First-principles data

Within ωB97M-V/SMD//B3LYP-D4 with no outer waters and a literature proton hydration energy, the loss of H⁺ and H₂O from [Ba(C₂H₄NO₂)(H₂O)₈]⁺ to give [Ba(C₂H₄NO₂)(OH)(H₂O)₆] in water (ligand, in any protonation state: glycinate) (remark: this method missed its lab check; the method's mean absolute error on like measurements is 4.1 log units) is found to have a pKa at 25 °C of 16.4 and a standard Gibbs energy of reaction at 25 °C of 93.8 kJ/mol.
the reaction Ru(acac)2(CO)₂* → Ru(acac)(CO)₂* + acac* on Ru(10-15) precovered with 5.9 O per nm² (1.69 nm² cell, acac: acetylacetonate) was studied in optB88-vdW//rev-vdW-DF2 (remark: the same calculation in rev-vdW-DF2 missed its lab check on clean surfaces' barriers; the layer rearranges into a higher form than its reference, and a lower one may exist; the search may have missed a lower arrangement of the layer; the clean surface was searched harder than the layer; DFT didn't follow the whole path; the clean surface's value is doubtful; it binds differently on the clean surface), where its energy of the transition state less that on the clean surface, both relative to the gas equals 2.28 eV.
the step in which adsorbed CHCHCCHCCH and adsorbed O react to give adsorbed CHCHCCHCC and adsorbed OH on Ir(100) was studied in optB88-vdW//rev-vdW-DF2 (remark: the same calculation in rev-vdW-DF2 missed its lab check), where its activation barrier from the separately adsorbed reactants equals 1.17 eV.
the reaction SiIOCH(CH3)2* → SiOCH(CH3)2* + I* on Si-terminated C49-TiSi2(021) (axes a < c < b) was studied in rev-vdW-DF2 (remark: not checked against measurements), where its reaction energy (each species adsorbed separately) equals -0.76 eV.
A technetium-on-zirconium substitution in m-ZrO₂ (charge +2, spin 1/2, about C1 symmetry, nucleus: O with 1 Tc at 1.99 Å and 3 Zr at 2.24 to 2.44 Å, 1.99 Å from the atom with the most spin) was studied in PBEsol on HSE06 geometries, where its isotropic ¹⁷O hyperfine coupling a equals -1.36 MHz, its axial ¹⁷O hyperfine coupling b (A∥ = a + 2b) equals -9.78 MHz, its quadrupole coupling eQVzz/h of ¹⁷O equals -4.59 MHz and its net spin on the atom (in its Voronoi cell) equals 0.056 electrons.
An O atom (bonded to 2 In and 1 Ga; 2.01 Å from the defect) at interstitial H (charge +1; as a hydroxyl; nearest metals Ga at 2.3 Å, Ga at 2.6 Å, In at 2.6 Å, In at 3.0 Å and Ga at 3.0 Å) in amorphous In-Ga-Zn oxide (In:Ga:Zn = 2:3:1) was studied in r2SCAN (remark: such values missed their lab check; a learned potential made the glass), where its quadrupole coupling C_Q of ¹⁷O equals 5.29 MHz and its field-gradient asymmetry η equals 0.29.
A missing selenium atom in zinc-blende ZnSe (net spin 1 μB at charge +1 and 0 μB at charge 0) was studied in r2SCAN (remark: one charge is never the lowest (negative U); one vibration describes it poorly; such values missed their lab check), where its effective phonon energy (charge +1, along the +1/0 configuration coordinate) equals 8 meV, its Huang Rhys factor (charge 0, from the geometry of charge +1) equals 95 and its effective phonon energy (charge 0, along the +1/0 configuration coordinate) equals 13 meV.
A missing oxygen atom complexed with hydrogen in an interstitial position in monoclinic HfO₂ (No. 14) (on the O site with 3 Hf neighbours at a mean 2.08 Å, net spin 0 μB at charge +3 and 1 μB at charge +2) was studied in HSE06 (remark: one charge is never the lowest (negative U); the pair isn't bound at some charges; such values missed their lab check), where its relaxation energy (charge +3, from the geometry of charge +2) equals 1.27 eV, its Huang Rhys factor (charge +3, from the geometry of charge +2) equals 43, its effective phonon energy (charge +3, along the +3/+2 configuration coordinate) equals 25 meV, its relaxation energy (charge +2, from the geometry of charge +3) equals 1.26 eV, its Huang Rhys factor (charge +2, from the geometry of charge +3) equals 42 and its effective phonon energy (charge +2, along the +3/+2 configuration coordinate) equals 26 meV.
gaseous AlF3(C2H4) (name: (ethylene)trifluoroaluminium) was studied in G0W0@ωB97X-D3(BJ)//ωB97X-D3(BJ) (remark: not checked against measurements), where its binding energy of occupied level 14 (counted from the highest, with levels of like energy grouped) equals 36.1 eV.
Within r2SCAN+rVV10, the reaction C2H5* + H* → C2H6(g) (recombinative desorption) at two bonded surface atoms (Ga-C2H5 and As-H) on GaAs(111)A-2×2, otherwise clean (1.66 nm² cell) is found to have a C-H distance at the transition state (a bond that the reaction forms) of 1.65 Å, a Ga-C distance at the transition state (a bond that the reaction breaks) of 2.16 Å, a As-H distance at the transition state (a bond that the reaction breaks) of 1.77 Å and a lower bound on the transition state's imaginary frequency of 967 cm-1.
A Zn atom (bonded to 4 O at 1.96 to 2.14 Å) in non-crystalline Ga-Zn oxide of metal composition Ga:Zn = 1:5 (defect-free, quenched sample 7) was studied in HSE06 on r2SCAN geometries (remark: such values missed their lab check; a learned potential made the glass; the sign means little, as η is near 1), where its quadrupole coupling C_Q of ⁶⁷Zn equals -22.1 MHz.
Within HSE06, interstitial O near the interface of SiO₂ on the polar faces of 4H-SiC (4.9 Å into the 4H-SiC from interface 2, the C face, (000-1), of 4H-SiC against SiO2, bonded to 1 C + 2 Si at charge +2, bonded to 3 Si at charge -2) (remark: one site in one model; a metastable level; this method missed its lab check) is found to have a transition level above valence band of 4H-SiC (-1/-2) of 2.18 eV, a transition level below conduction band of 4H-SiC (-1/-2) of 0.96 eV, a transition level above valence band of amorphous SiO2 (-1/-2) of 4.60 eV and a transition level below conduction band of amorphous SiO2 (-1/-2) of 2.87 eV.